Computed values

When SrMnIrO6(0001) surface (No. 149) (terminated by half a layer of Sr, with 3 O beneath) is calculated with r2SCAN+U, the surface energy σ is 1.0 J/m2.
We ran r2SCAN with HSE06 band edges on a vacant W site (Va_W) in Ag6W3O8(TeO3)4 (No. 15) (site (0.16, 0.31, 0.34), multiplicity 8, Wyckoff letter f) and found that its (2-/6-) CTL above the VBM is 1.76 eV and its (2-/6-) CTL below the CBM is 2.12 eV.
When a Si-for-Zr substitution (Si_Zr) in monoclinic ZrO2 (No. 14) is calculated with HSE06 hybrid DFT, the (-/2-) CTL above the VBM is 4.88 eV and the (-/2-) CTL below the CBM is 0.38 eV.
When the (001) surface of LaP5 (P21/m) (ending in La over P) is calculated with r2SCAN meta-GGA, the isotropic surface stress f (tensile positive) is -1.3 N/m.
When the Sr-Al pair (Sr_Hf–Al_Hf) in HfO2 (No. 29) is calculated with HSE06 hybrid DFT (remark: the host may rearrange around Al_Hf–Sr_Hf(+3); another spin is within 0.1 eV), the μ_spin(q = +3) is 4 Bohr magnetons.
We ran r2SCAN meta-GGA on Mg5TiZn6(001) surface (No. 65) (terminated by half a layer of Mg, with 3 Zn beneath) and found that its surface energy σ is 1.1 J/m2.
When an Al-for-Ge substitution (Al_Ge) in ordered Ge0.125Si0.875 (No. 215) is calculated with r2SCAN with HSE06 band edges, the acceptor ionization energy (0/-) is 0.05 eV and the (0/-) CTL below the CBM is 0.92 eV.
We ran r2SCAN meta-GGA on the (01-1) surface of LiReO4 (P-1) (ending in O over 2 O) and found that its outward displacement of the outermost O atoms relative to the slab centre is 0.03 Å.
When a Pb-for-Bi substitution (Pb_Bi) in BiSb7Te12 (No. 12) (at the allowed chemical potentials that minimize its formation energy) is calculated with r2SCAN+rVV10 with HSE06 band edges, the defect formation enthalpy with the Fermi energy at midgap is -0.24 eV.
When AlIrO4(100) surface (No. 65) (O-terminated, with AlIrO2 beneath) is calculated with r2SCAN meta-GGA, the isotropic surface stress f (tensile positive) is 2.9 N/m.
We ran DD-RSH-CAM on Li on Ge's site in Li2GeO3 (Cmc21) and found that its (2-/3-) CTL above the VBM is 6.53 eV and its (2-/3-) CTL below the CBM is 1.57 eV.
When MgFe2O4(110) surface (No. 227) (terminated by half a layer of O, with half a layer of Fe, half a layer of O and MgFeO2 beneath, from the bulk band edges) is calculated with HSE06 hybrid DFT, the electron affinity χ is 4.2 eV.